Calculations on a N vacancy defect (VN) in β-Si3N4 (space group P63/m, #176) (charge -1, on the N site with 3 Si at 1.73 to 1.74 Å, atom: N with 3 Si at 1.68 to 1.73 Å, 3.1 Å from the defect) with r2SCAN (remark: the vacancy's electrons may be shared out unevenly) yield a N Bader charge q (ground state) of -2.34 e and a change in N Bader charge relative to the perfect crystal of -0.03 e.
Calculations on gaseous MoCl2Br3 (name: tribromodichloromolybdenum) with ωB97X-D3(BJ) yield a zero point energy (ZPE) of 0.158 eV, a smallest harmonic wavenumber of 14 cm^-1 and a highest ν_harm of 484 cm^-1.
With rev-vdW-DF2//r2SCAN+rVV10, we obtain for bis(ethylcyclopentadienyl)ruthenium adsorbed on a full inhibitor layer of acetic acid (bound by AcOH → C2H3O2* + ½ H2; 6.8 per nm²), less one molecule per cell, on bare Co(0001) (1.47 nm² cell) (remark: not checked against measurements) an E_ads of the molecule (negative = bound) of -0.85 eV.
With r2SCAN + a Boltzmann size-effect model, we obtain for Mg2Ni3Si (space group R-3m) ((10-11) top surface, current in that plane and perpendicular to [01-1-1], single crystal with fully diffuse surfaces) (remark: not checked against measurements; its bulk resistivity comes from a calculation that missed its lab check) a thin-film resistivity at 295 K and 5 nm thickness of 31.0 micro-ohm cm, a thin-film resistivity at 295 K and 10 nm thickness of 25.6 micro-ohm cm and a thin-film resistivity at 295 K and 20 nm thickness of 22.5 micro-ohm cm.
Calculations on (Zn, Hf)-codoped w-AlN with Zn on 8.33% and Hf on 8.33% of cation sites (film orientation (0001), -3% biaxial strain, Al40Zn4Hf4N48 simulation cell, one quasi-random structure) with PBEsol (remark: not checked against measurements) yield a unit-cell dimension a of 3.074 Å and a unit-cell parameter c of 5.121 Å.
With scalar-relativistic CCSD(T), we obtain for a two-atom system of uncharged Ca and Cs in free space (lowest-energy spin-unrestricted solution found) (remark: unlike r2SCAN's) a twice the total spin projection (2S_z) at 1 Å of 1.
With HSE06-D3(BJ)//r2SCAN+rVV10, we obtain for the reaction Hf(OCH3)* + F* + CH3OH(g) → Hf(OCH3)2* + HF(g) at a top Hf atom (originally bonded to 5 F and 1 O) on a-HfO2 with 6.7 F/nm² (surface area of 1.19 nm² per cell) (remark: not checked against measurements; one patch of a glass that a learned potential made; the surface is metastable, as it has a lower form) an energy of reaction for ligand uptake of 0.00 eV.
Calculations on an O atom (bonded to 2 Ga and 1 Zn; 3.87 Å from the defect) at an O vacancy holding two H (charge +2; as one H on metal and a hydroxyl; the missing O was bonded to 2 Ga and 1 Zn; nearest metals Ga at 1.9 Å, Ga at 2.0 Å, Zn at 2.9 Å, Ga at 3.3 Å and Ga at 3.3 Å) in amorphous In-Ga-Zn oxide (In:Ga:Zn = 1:3:2) with LAK on r2SCAN geometries (remark: such values missed their lab check; a learned potential made the glass) yield a ¹⁷O C_Q of 3.75 MHz.
Calculations on gaseous BiI⁺ (doublet, cation of: bismuth monoiodide) with ωB97X-D3(BJ) yield a zero point energy (ZPE) of 0.015 eV and a harmonic vibrational frequency of 240 cm^-1.
With r2SCAN+rVV10 on rev-vdW-DF2 geometries, we obtain for an ordered monolayer of the amine C18H39N (R-NH2 → RNH2*, R = octadecyl) on (110) face of bare tungsten (coverage 3.54 molecules nm⁻², 1 per surface cell) (remark: not checked against measurements) a grafting energy per molecule from the vapour onto the ungrafted surface (favourable when negative) of -2.82 eV and a surface work function prior to functionalisation of 5.02 eV.
Calculations on interstitial Mg (Mg_i) in diamond cubic Si (spin state with total moment 1 μB for defect charge +1 and 0 μB for defect charge 0) with HSE06 (remark: depends on the cell's size) yield a mass-weighted atomic displacement between the relaxed +1 and 0 charge states of 0.17 amu^½ Å and a largest atomic displacement between the +1 and 0 charge states of 0.01 Å.
With PBEsol with a finer k-mesh on r2SCAN+rVV10 geometries, we obtain for a shorted MIM capacitor with a wurtzite Al0.67Sc0.33N(0001) dielectric and Al(111) electrodes (thickness 16 cation planes, cation-ordered alloy (zigzag chains of the less abundant cation), fcc-Al strained in plane to the ferroelectric, atomically sharp interfaces, monodomain) (remark: the same calculation in r2SCAN+rVV10 missed its lab check; an electrode reconstructed; includes any change in the interface's bonding) a switching-induced shift of the electron injection barrier (P away from minus toward the electrode) of -0.18 eV.